decomposition of adsorbed SiI2OCH(CH2N(CH3)2)(CH3) to adsorbed dmap and adsorbed SiI2 on the Ni/Si-terminated (111) surface of NiSi, dmap: 1-dimethylamino-2-propoxide; harmonic transition-state theory on rev-vdW-DF2 (remark: this method missed its lab check on barriers; the surface itself rearranges; a bond is so stretched that an adsorbate may be little more than its pieces); log10 of the site-normalized backward rate constant in s⁻¹ at unit coverages, 300 °C 3.6
amorphous HfO2 with 6.7 OH per nm², reaction O-H* + MoO2Cl2 → O-MoO2Cl* + HCl at a full inhibitor layer of 3-hexyne (bound by hexyne + H* → C6H11*; 2.5 per nm²), 1.19 nm² cell, gas at 10 Pa; transition-state theory on optB88-vdW//r2SCAN+rVV10 (remark: not checked against measurements; an unconfirmed saddle; one patch of a glass that a learned potential made; with estimated vibrations); log10 of the net turnover frequency in s⁻¹ at 250 °C, neglecting competing reactions -2.2; log10 of the net turnover frequency in s⁻¹ at 400 °C, neglecting competing reactions -1.9; log10 of the net turnover frequency in s⁻¹ at 550 °C, neglecting competing reactions -1.7
Ga2S3 (monolayer, structure type α-In2Se3), at +4% biaxial strain, in a form with sixfold metals and the middle anion moved along a lattice vector, on the polar form's lattice; DFT (LDA) (remark: not checked against measurements); energy measured from that of the polar configuration 76.74 meV per 5-atom cell
H/4H-SiC(000-1) (1 ML, atop C), surface C atom (bonded to H and 3 Si; level with the surface's top heavy atom; one of 12 alike); r2SCAN ΔSCF on r2SCAN+rVV10 geometries; E_B(C 1s) (E_vac = 0, calibrated to one experimental line) 286.50 eV; ΔE_B(C 1s) relative to the substrate line 0.62 eV; initial-state term of ΔE_B(C 1s) relative to the substrate line 0.22 eV; screening component of the substrate-referenced carbon 1s binding-energy shift 0.40 eV
a-InGaZnO4 at a low density of 4.75 g/cm³, O atom (bonded to 2 In and 1 Ga; 3.45 Å from the defect) at an O vacancy (charge +2; the missing O was bonded to 3 In; nearest metals In at 2.2 Å, In at 2.3 Å, In at 2.6 Å, Ga at 3.3 Å and Zn at 3.7 Å); DFT (r2SCAN) (remark: not checked against measurements; a learned potential made the glass; includes a lasting rearrangement of the glass; without the cell's charged background, about 0.2 eV higher per unit of positive charge; with the core hole its sign may differ); initial-state contribution to the O 1s binding energy shift from the average over O atoms in the defect-free film -0.28 eV; defect-induced initial-state shift in the O 1s binding energy of the same atom 0.27 eV
AlH2(N(CH3)3) adsorbed on Al-terminated γ-TiAl(110); optB88-vdW//rev-vdW-DF2 (remark: the same calculation in rev-vdW-DF2 missed its lab check); formation energy ΔE_f with respect to solid aluminum and gaseous CH4, NH3 and H2 0.88 eV
splitting of a free GaHBr molecule into neutral GaH and Br fragments; CCSD(T)//ωB97X-D3(BJ) (remark: not checked against measurements); BDE at 0 K 2.27 eV
amorphous SiO2 with 4.1 OH per nm², C atom (in C4H12NSi; bonded to 3 H and N; one of 2 alike) of the adsorbed product of the step O-H* + SiMe2(NMe2)2 → O-SiMe2(NMe2)* + HNMe2, coverage 0.69 per nm²; HSE06 ΔSCF on r2SCAN+rVV10 geometries (remark: its lab check passed, but had no case like this; one small patch, and a learned potential made the glass; the surface is metastable, as it has a lower form; the product may have lower forms); C 1s core-level binding energy (CLBE, from the surface's pre-adsorption vacuum level, aligned to one measured peak) 291.27 eV
an isolated pair of neutral N and Ge atoms, lowest electronic state found, head-on collision, by centre-of-mass energy; scalar-relativistic Hartree-Fock (remark: not checked against measurements); distance of closest approach at 1 eV 1.462 Å; distance of closest approach at 3 eV 1.367 Å; distance of closest approach at 10 eV 1.212 Å; distance of closest approach at 30 eV 1.029 Å; distance of closest approach at 100 eV 0.788 Å; distance of closest approach at 300 eV 0.570 Å
diamond cubic silicon (space group Fd-3m), cadmium interstitial defect, charge +1, spin 1/2, about Td symmetry, nucleus: Si with 4 Si at 2.36 Å, 7.08 Å from the atom with the most spin, mean of 4 alike; hybrid DFT (HSE06) (remark: this charge is never the stable one; probably depends on the cell's size); Voronoi spin population of the atom 0.001 electrons
gas-phase reaction Sc(OtBu)3 → Sc(OH)(OtBu)2 + Me2C=CH2; transition-state theory on ωB97M-V//PBE0-D3(BJ) (remark: not checked against measurements); lg(k∞/s⁻¹) at T = 200 °C -17.3; lg(k∞/s⁻¹) at T = 300 °C -12.1; lg(k∞/s⁻¹) at T = 400 °C -8.4
an isolated pair of neutral Cs and Lu atoms, lowest electronic state found, relative to the separate atoms; scalar-relativistic MP2 (remark: not checked against measurements; less sure, as one determinant describes the pair poorly); interatomic potential at 2.2 Å 4.606 eV
monoclinic HfO2(010) between W(110) electrodes with 5.6 more O per nm², mean line of the regular O atoms 3 to 5.5 Å from the metal in the monoclinic HfO2(010) in a stack; LAK ΔSCF on r2SCAN geometries (remark: one small model of the interface; the oxide's binding energies are probably too high); O 1s binding energy relative to the Fermi level, calibrated to one measured line 531.03 eV
interstitial C at the coincidence interface of Al-terminated θ-CuAl2(001) with two sheets of graphene, interfacial area of 1.08 nm² per solute, 3:20 surface-cell matching, rotated 15°, strains of 3.5% and -0.4% applied to the graphene; r2SCAN+rVV10 (remark: not checked against measurements; an idealized interface, with no sites tried inside the graphene; may not be fully relaxed); free-surface segregation energy from an interstitial site in bulk CuAl2 (negative if bound) (solute on the graphene fracture surface) 5.02 eV
zincite (zinc oxide), copper at the zinc position, charge +1, spin 1, about C1 symmetry, nucleus: Cu with 4 O at 1.88 to 1.91 Å, part of the defect and with the most spin; hybrid DFT (HSE06) (remark: transition-metal guests' couplings missed their lab check; much of the isotropic part may be the PAW potential's error; the orbital term is left out, and may be large); smallest-magnitude principal value of the ⁶³Cu hyperfine tensor -204 MHz; intermediate-magnitude principal value of the ⁶³Cu hyperfine tensor -282 MHz; largest-magnitude principal ⁶³Cu HFCC -367 MHz; core spin-polarization contribution to A_iso(⁶³Cu) -150 MHz
ZrO2:Pb (9.38 cat%) in the monoclinic P21/c phase with compensating V_O on 4.69% of sites, zero external stress, random alloy modelled by one Zr29Pb3O61 SQS; HSE06 on r2SCAN+rVV10 geometries (remark: not checked against measurements); theoretical energy band gap (counting any defect levels) 3.89 eV
CF3C(O)CCOH adsorbed on Ir(211); rev-vdW-DF2 (remark: this method missed its lab check on binding energies); harmonic Gibbs free energy of adsorption at 10 Pa and 200 °C -2.79 eV; harmonic Gibbs free energy of adsorption at 10 Pa and 300 °C -2.46 eV; harmonic Gibbs free energy of adsorption at 10 Pa and 400 °C -2.14 eV
a-In2O3, O atom (of a hydroxyl; neighbours In at 2.23 Å (which has 6 O), In at 2.28 Å (6 O), In at 2.29 Å (6 O); H at 0.986 Å; 0.99 Å from the defect) at interstitial H (charge +1; as a hydroxyl; nearest metals In at 2.9 Å, In at 2.9 Å, In at 2.9 Å, In at 3.1 Å and In at 3.1 Å); LAK on r2SCAN geometries (remark: such values missed their lab check; a learned potential made the glass); C_Q(¹⁷O) -5.51 MHz; η_Q 0.25
cyclic CCCH2CH2CCHCH2CH adsorbed on the Rh(211) surface; rev-vdW-DF2; net Bader charge of the adsorbate -0.52 e; adsorbate-induced work function change, one adsorbate per 1.07 nm² -0.77 eV; largest harmonic frequency of the adsorbed species 3023 cm-1
CaMgSi2O6 (amorphous), reaction Mg-O + H2O → Mg-OH + H-O of one molecule with one Mg-O bond, at one 1.91 Å bond picked as typical, with the attacked Mg bonded to 4 O, and the leaving O to 1 Si, 1 Mg and 1 Ca at angles of 98° and 142° to the bond, before the molecule comes; r2SCAN+rVV10 (remark: a learned potential made the glass); net charge on the attacked Mg by Bader partitioning 1.68 e; net Bader charge on the departing O -1.61 e
clean ruthenium (0001) surface, reaction [C6H6N]* + Ru(cymene)(chd) → [C6H6N]Ru(cymene)* + chd (Ru(cymene)(chd) = (1,3-cyclohexadiene)(p-cymene)ruthenium) at a full inhibitor layer of aniline (bound by aniline → C6H6N* + ½ H2; 1.9 per nm²), simulation cell cross-section 1.57 nm²; rev-vdW-DF2//r2SCAN+rVV10 (remark: not checked against measurements; a spectator ligand has slipped on or left its metal); energy of the separated products relative to the separated reactants 0.10 eV
second intermediate in the aqueous cleavage of the Si-N bond of SiH2(NH2)-NHSiH3 (a cluster model of hydrogen-rich nitride or polysilazane) by HF, 3 further explicit waters, etchant at 1 mol/L, associative path; at this point: adduct; ωB97M-V/SMD//B3LYP-D4; Wiberg bond index of the Si–N bond to the leaving group 0.39; net atomic charge of the silicon centre from intrinsic atomic orbitals 1.33 e; IAO partial charge of the leaving nitrogen atom -0.93 e
in-layer sulfur interstitial in freestanding single-layer 2H-WS2 biaxially stretched by 2%; dielectric-dependent range-separated hybrid r2SCAN (remark: the same atoms are lower as another defect; one charge is never the lowest in HSE06 (negative U); such values missed their lab check); charge-state transition level (0/-) referenced to the VBM 2.58 eV; charge-state transition level (0/-) under the CBM -0.15 eV; charge-state transition energy E(0/-1) on the absolute vacuum scale -3.75 eV
cubic molybdenum (Mo) (space group Im-3m), In_Mo at the unstable stacking fault along the 1/2[1-11] slip path on (110); PBEsol on r2SCAN geometries (remark: not checked against measurements); ΔE_seg (site adjacent to the fault plane, nearest position, negative = segregation favored) -0.658 eV